Simulation summary

PBEsol run on Ru2Co2Ni (I4mm, tetragonal) finished: bulk modulus = 253 GPa
r2SCAN run on YPd2Ge2 (I4/mmm) finished: energy of formation = -0.9 eV/atom
PBEsol run on Ti4O5 (I4/m, tetragonal), under biaxial strain of -2% in the (001) plane finished: energy relative to the unstrained cell = 13.16 meV/atom, mean in-plane stress, positive in tension = -11.26 GPa
LC-ωPBE run on cyclodecasulfur (sulphur) finished: calculated smallest direct gap = 8.440 eV
r2SCAN run on LaNi2Ga (P63/mmc) finished: density of states within about 0.2 eV of the Fermi level = 0.687 states/eV per atom
r2SCAN+D3(BJ) run on WMo2Se4Te2 (P3m1, trigonal), +3.6% strain along the [11-20] axis, no transverse cell relaxation finished: energy relative to the unstrained cell = 13.60 meV/atom, uniaxial stress, positive in tension = 5.212 GPa
PBEsol+D3(BJ) run on K2S3 (Cmc21), +2.4% uniaxial strain along [100] finished: calculated smallest direct gap = 1.257 eV
B1WC run on praseodymium(III) bromide (PrBr3) (Cmcm, orthorhombic) finished: calculated band gap = 2.4 eV